Calculations on Ir7Ta (space group P-6m2, no. 187) (face: (0 0 1)) with r2SCAN meta-GGA yield a surface energy of the lowest termination of (001) of 2.27 J/m² and a work function of the lowest termination of (001) of 5.39 eV.